{"formula": "Fe2CoNi", "sg": "P4/mmm, tetragonal", "case": "(110) surface plane, 8.1-Å-thick slab", "xc": "DFT (PBE)", "near-Fermi-level density of states (DOS, window half-width ≈ 0.2 eV) [states/eV per atom]": 0.798, "spin polarization P close to the Fermi level [%]": -61.71, "highest spin magnetic moment among all atomic sites [μ_B]": 2.895}
{"formula": "4H-NbSe2", "sg": "P-6m2, hexagonal", "case": "2D sheet, thickness of 5 layers", "xc": "DFT (PBEsol)", "near-Fermi-level density of states (DOS, window half-width ≈ 0.2 eV) [states/eV per atom]": 0.867}
{"formula": "CoAgCu", "sg": "P3m1, trigonal", "case": "(11-20) surface plane, 5.3-Å-thick slab", "xc": "DFT (r2SCAN)", "remark": "not the ground state", "near-Fermi-level density of states (DOS, window half-width ≈ 0.2 eV) [states/eV per atom]": 0.522, "spin polarization P close to the Fermi level [%]": -39.06, "highest spin magnetic moment among all atomic sites [μ_B]": 1.993}
{"formula": "RuNiGe4", "sg": "R-3m, rhombohedral", "case": "(11-20) surface plane, 4.1-Å-thick slab", "xc": "DFT (PBE)", "near-Fermi-level density of states (DOS, window half-width ≈ 0.2 eV) [states/eV per atom]": 0.461}
{"formula": "dhcp Al", "xc": "DFT-LDA", "near-Fermi-level density of states (DOS, window half-width ≈ 0.2 eV) [states/eV per atom]": 0.405, "average band velocity magnitude at EF [10⁵ m/s]": 12.70}
{"formula": "HfWO4", "sg": "Cmmm, orthorhombic", "xc": "DFT (r2SCAN)", "near-Fermi-level density of states (DOS, window half-width ≈ 0.2 eV) [states/eV per atom]": 0.692}
{"formula": "FeNiB", "sg": "Fmmm", "case": "(110) surface, 5.3 Å film", "xc": "DFT-LDA", "near-Fermi-level density of states (DOS, window half-width ≈ 0.2 eV) [states/eV per atom]": 0.719, "spin polarization P close to the Fermi level [%]": -44.82, "highest spin magnetic moment among all atomic sites [μ_B]": 2.995}
{"formula": "Zr2CAl MAX phase", "sg": "P63/mmc", "xc": "DFT (PBE)", "near-Fermi-level density of states (DOS, window half-width ≈ 0.2 eV) [states/eV per atom]": 0.327}